1. spinel Cu2GeO4: DFT (r2SCAN) G 55 GPa, Young's modulus 142 GPa
2. La3GdO [P4/mmm, No. 123]: DFT (r2SCAN) G 25 GPa, Young's modulus 64 GPa
3. YMnFeO5 [Pbam, No. 55]: r2SCAN+U G 87 GPa, Young's modulus 226 GPa
4. Ca3VN3 [Cmcm, No. 63]: DFT (r2SCAN) G 55 GPa, Young's modulus 138 GPa
5. CuV2O6 [P-1, No. 2]: r2SCAN+U G 28 GPa, Young's modulus 69 GPa
6. CdO [Fm-3m, No. 225]: DFT (r2SCAN) G 53.5 GPa, Young's modulus 143 GPa
7. Gd3RuO7 [Cmc21, No. 36]: DFT (r2SCAN) G 74 GPa, Young's modulus 188 GPa
8. SrBi2O6 [P-31m, No. 162]: r2SCAN+rVV10 G 39 GPa, Young's modulus 101 GPa
9. hexagonal Mg3BN3: DFT (PBEsol) G 36 GPa, Young's modulus 98 GPa
10. Y2TeS2 [Immm, No. 71]: r2SCAN+rVV10 G 25 GPa, Young's modulus 65 GPa
11. Zr5Te4 [I4/m]: DFT (r2SCAN) G 35 GPa, Young's modulus 90 GPa
12. TiV3O9 [C2/m, No. 12]: r2SCAN+U G 53 GPa, Young's modulus 140 GPa
13. Ge3SiTe4 [Pm-3m, No. 221]: r2SCAN+rVV10 G 49.5 GPa, Young's modulus 115 GPa
14. Fe5Ge [P4/mmm, No. 123]: DFT (r2SCAN) G 61 GPa, Young's modulus 162 GPa
15. CaAuTl [Cmcm, No. 63]: DFT (r2SCAN) G 14 GPa, Young's modulus 39 GPa
16. SrMn2F6 [Pbcn, No. 60]: r2SCAN+U G 29 GPa, Young's modulus 76 GPa